First-principles data

rutile-like CoC4N6, (100) surface, top layer N (out of 3 N), then a half layer of C, 2 N (out of 3 N) and Co by r2SCAN meta-GGA → outward displacement of the outermost N atoms relative to the slab centre 0.32 Å
Ca2PdGe3 (P6/mmm), (10-10) surface, ending in half a plane of Ca over 2 Ge by r2SCAN meta-GGA → surface energy σ 1.21 J m-2
CdGaPS (R3m, #160), self-trapped hole (STH) by r2SCAN meta-GGA (remark: no self-trapped carrier was found) → polaron self-trapping energy 0.00 eV
gallium aluminum nitride (Ga3AlN4) (Cm, #8), nickel at the gallium position, 2a (0, 0, 0) by r2SCAN with HSE06 band edges (remark: further charges may be stable) → zero-phonon line (ZPL) for hole capture at q = -1 2.25 eV, Franck–Condon shift for hole capture at charge -1 0.46 eV, average phonon energy ⟨ħω⟩ for hole trapping at a defect of charge -1 68 meV, lower bound on the electron–phonon coupling strength (Huang–Rhys S) for hole capture at defect charge -1 6.7, classical activation barrier to radiationless hole capture at a centre of charge -1 1.75 eV, PL band maximum ħω_max for radiative capture of a VBM hole in charge state -1 1.79 eV
SrAs2O6 (P-31m, #162), lithium at the strontium position by HSE06 hybrid DFT → transition level ε(+1/−1) measured from the VBM 1.26 eV, transition level ε(+1/−1) measured down from the CBM 4.33 eV
CaAl2(NH2)8 (Pc, #7) by r2SCAN+rVV10 → layer exfoliation energy 19.4 meV Å⁻², exfoliation energy 28 meV/atom, IE (monolayer) 4.90 eV, E_vac − E_CBM (monolayer) 1.28 eV, monolayer thickness between outermost atomic centers 8.21 Å
Sr2V2O7 (P-1), (100) surface, ending in O over O and O, from the bulk band edges by r2SCAN meta-GGA → CBM depth below vacuum 3.55 eV
Sr6YAl(BO3)6 (R-3, #148), fluorine at the oxygen position, Wyckoff position 18f (0.01, 0.26, 0.2) by r2SCAN with HSE06 band edges (remark: further charges may be stable) → zero-phonon line (ZPL) for hole capture at q = -1 5.13 eV, Franck–Condon shift for hole capture at charge -1 2.65 eV, average phonon energy ⟨ħω⟩ for hole trapping at a defect of charge -1 77 meV, lower bound on the electron–phonon coupling strength (Huang–Rhys S) for hole capture at defect charge -1 34.4, classical activation barrier to radiationless hole capture at a centre of charge -1 0.58 eV, PL band maximum ħω_max for radiative capture of a VBM hole in charge state -1 2.47 eV
monoclinic ZrO2, defect pair of niobium at the zirconium position and strontium at the zirconium position by r2SCAN meta-GGA → relative energy of the most stable configuration found at 4.56 Å separation (q = -1, closest pair set to zero) 0.30 eV
rhombohedral LaAlO3, oxygen vacancy by r2SCAN with HSE06 band edges (remark: further charges may be stable) → PL band width W(300 K) for hole capture by the +1 state 0.68 eV
lutetium cobalt carbide (LuCoC) (P42/mmc, #131), (001) surface, top layer a half layer of Lu, then CoC by r2SCAN meta-GGA → half the trace of the surface stress tensor (tensile positive) 0.5 N/m
BaZrSiO5 (C2/c), (130) surface, ending in 2 O over O, from the bulk band edges by r2SCAN meta-GGA → ionisation energy 6.44 eV